HSE06 ΔSCF on r2SCAN geometries run on zinc blende AlAs, H interstitial defect, charge -1, atom: Al with 1 H at 1.86 Å and 4 As at 2.44 to 2.70 Å, 1.9 Å from the defect (remark: such values missed their lab check, which had only other elements) finished: ΔBE(Al 2p) vs. defect-free bulk = -0.43 eV
PBEsol ΔSCF on r2SCAN+rVV10 geometries run on bare Mo(110), F atom (bonded to 3 Mo of the surface; one of 2 alike) of reacted XeF2 (split into Xe (on Mo) and 2 × F (on Mo)), coverage 0.89 per nm² (remark: not checked against measurements; other products may be lower) finished: F 1s core-electron binding energy shift (ΔCEBE) relative to F bound to Xe in an isolated XeF2 molecule once the adsorbate-free substrate's work function is added = -1.97 eV
HSE06 on r2SCAN geometries run on amorphous Y2Si2O7 with one added Cu atom, EF − E_VBM = Eg/2 (remark: not checked against measurements; a learned potential made the glass) finished: preferred charge state = 1 e
transition-state theory on HSE06-D3(BJ)//r2SCAN+rVV10 run on 2×1 reconstruction of Si(100) with one OH and one H coadsorbed on each dimer and OH at the same end of every dimer in a row, reaction O-[C3H9Si]* + Ru(EtCp)2 → O-Ru(EtCp)* + [C3H9Si]EtCp (Ru(EtCp)2 = bis(ethylcyclopentadienyl)ruthenium) at a full inhibitor layer of (dimethylamino)trimethylsilane (bound by SiMe3(NMe2) + H* → SiC3H9* + C2H7N; 3.4 per nm²), less one molecule per cell,, cell footprint 1.18 nm², gas pressure set to 10 Pa (remark: not checked against measurements; from a constrained structure, not a true saddle; the final products' energy is unknown; with estimated vibrations) finished: log10 of the site-normalised net rate (s⁻¹) at 150 °C, parallel reactions not considered = -54.5, log10 of the site-normalised net rate (s⁻¹) at 250 °C, parallel reactions not considered = -44.7, log10 of the site-normalised net rate (s⁻¹) at 350 °C, parallel reactions not considered = -38.0
r2SCAN+rVV10 run on bare Cu(111), reaction [C2H5O]* + RuCp2 → C5H5* + [C2H5O]Ru(C5H5) (RuCp2 = bis(cyclopentadienyl)ruthenium) at a full inhibitor layer of ethanol (bound by EtOH → C2H5O* + ½ H2; 4.7 per nm²), less one molecule per cell,, 1.48 nm² cell (remark: not checked against measurements) finished: E(separated products) − E(separated reactants) = 2.06 eV
RPBE-D3//r2SCAN+rVV10 run on AlMe2Cl adsorbed on amorphous Al2O3 with 7.2 OH per nm², molecular adsorbate, areal density 0.90 nm⁻² (remark: not checked against measurements; one small patch, and a learned potential made the glass; counts from the monomer, though the vapour can be largely dimers; the surface is metastable, as it has a lower form; a bond of the surface opens) finished: adsorption energy, defined as E(adsorbate/surface) − E(surface) − E(free adsorbate) = -1.88 eV
PBEsol on HSE06 geometries run on low quartz (SiO2), As-Ge pair (As_Si–Ge_Si), charge 0, spin 1/2, about C1 symmetry, nucleus: O with 2 Si at 1.60 Å, 4.22 Å from the atom with the most spin (remark: this charge is never the stable one) finished: ¹⁷O A_iso = -7.14 MHz, anisotropic part b of the ¹⁷O hyperfine interaction (A∥ = a_iso + 2b) = -2.48 MHz, e²qQ/h for ¹⁷O = -4.76 MHz, spin density integrated over the atom's Voronoi cell = 0.015 electrons
hybrid DFT (HSE06) run on wurtzite AlN (P63mc, no. 186), Hg on the Al site, energetically preferred configuration in each charge state (remark: not checked against measurements) finished: transition level ε(1+/0) measured from the VBM = 0.58 eV, pressure derivative of the (+1/0) level position above the valence-band maximum = -1 meV/GPa, d(EC − ET)/dp, +1/0 level = 45 meV/GPa
rev-vdW-DF2 run on Al in place of one Si atom 4.1 Å below the Si-terminated NbSi2(10-12) surface (remark: this method missed its lab check on pure metals) finished: E_sub (Al replacing Si, solid Al and Si as references) = 0.35 eV
rev-vdW-DF2//r2SCAN+rVV10 run on NiCl2 surface with (10-14) orientation, reaction Ni* + Cl* + H2O(g) → Ni(OH)* + HCl(g) at a top Ni atom (originally bonded to 5 Cl), surface area of 1.44 nm² per cell (remark: not checked against measurements) finished: reaction energy of the ligand's uptake = 0.45 eV
PBE0-D3(BJ)//ωB97X-D3(BJ) run on gaseous ZrCl4(C2H4), name: tetrachloro(ethylene)zirconium (remark: not checked against measurements; DFT may falsely share the charge between the ion's pieces) finished: adiabatic ionisation energy (cation relaxes to weakly associated fragments) = 9.56 eV
scalar-relativistic r2SCAN run on pair of neutral Mg and Tc atoms in vacuum, interaction energy as a fraction of the bare internuclear repulsion, lowest state identified (remark: not checked against measurements; r2SCAN's free Tc atom has a configuration that isn't the lowest in CCSD(T)) finished: screening function at r = 0.9 Å = 0.0174, screening function at r = 1 Å = 0.0127, screening function at r = 1.1 Å = 0.00915, screening function at r = 1.2 Å = 0.00648, screening function at r = 1.3 Å = 0.00462, screening function at r = 1.4 Å = 0.00332